Calculations on the (010) surface of PbCd3Se2Te2 (space group Amm2) (5.0 Å film) with hybrid DFT (HSE06) yield an E_surf of 0.30 J m-2.

With DFT (LDA), we obtain for the chalcopyrite ZnSiSb2 (110) surface (thickness t = 8.5 Å) (remark: doubtful: it includes the strain energy of another functional's geometry) an E_surf of 0.73 J m-2.

Calculations on Ba3PbCa4Te8 (space group I4/mmm) with WC yield a hole effective mass (harmonic mean over directions) of 0.384 mₑ.

With hybrid DFT (HSE06), we obtain for the Ba2Sn3O8 (110) surface (space group C2/m) (thickness t = 17.1 Å) an E_surf of 0.80 J m-2.